According to rev-vdW-DF2, the (10-10) surface of La2Ir (P-3m1) (7.3 Å film) has a density of states N(E) averaged over approximately E$_{F}$ ± 0.2 eV of 1.370 states/eV per atom.

At the HSE06 level, Ag$_{2}$BeGeS$_{4}$ (No. 82) shows a length of lattice vector a of 5.674 angstrom and a unit-cell parameter c of 9.878 angstrom.

According to r²SCAN, a neutral vacant Rh site in La$_{2}$Rh$_{3}$Ge (lanthanum rhodium germanide) (No. 166) (supercell size: 24 atoms) has a density of states N(E) averaged over approximately E$_{F}$ ± 0.4 eV of 0.545 states/eV per atom.

At the OFR2 level, RbHgBr$_{3}$ (rubidium mercury bromide) (No. 12) shows a calculated E$_{g}$ of 2.41 eV.

According to HSE06, a slab cut parallel to the (10-10) plane of Ge$_{2}$Mn$_{3}$SiZr$_{3}$ (film thickness ~11 Å, plane indexed on the ordered lattice) (remark: doubtful) has a vacuum work function of 3.49 eV.

At the r2SCAN+rVV10 level, a (001)-oriented surface of PbO$_{2}$ (lead oxide) (No. 12) (8.4 Å thin film) shows a specific surface energy of 1.05 J/m^2.

According to r2SCAN+D3(BJ), a substitutional Mg impurity at the Zr site in ZrS$_{3}$ (zirconium sulfide) (No. 11) (on 1 of 8 sublattice sites) has a ΔE$_{sub}$ of 4.26 eV.

According to HSE06, a (10-10)-oriented surface of Gd-Au-Sn compound GdAuSn (No. 186) (12.1 Å thin film) has a magnetic moment of 2.43 Bohr magnetons per atom.

At the LDA level, a (001)-oriented surface of Ru$_{2}$O$_{5}$ (ruthenium oxide) (No. 12) (9.7 Å thin film) shows a vacuum work function of 6.64 eV.

According to PBEsol, the (101) surface of Zr3Fe2Au (P4/mmm) (5.9 Å film) (remark: doubtful) has a largest single-site spin moment (m$_{max}$) of 0.752 μ_B.

At the r²SCAN level, a substitutional Ge impurity at the Al site (next to 1 As and 3 Sb) in Al$_{3}$AsInSb$_{3}$ (No. 38) (on 1 of 12 sublattice sites) (remark: doubtful) shows a ΔE$_{sub}$ of 1.51 eV.

According to HSE06, a (111)-oriented surface of Ni$_{6}$In$_{2}$C (nickel indium carbide) (No. 225) (4.3 Å thin film) (remark: doubtful: it includes the strain energy of another functional's geometry) has a specific surface energy of 1.53 J/m^2.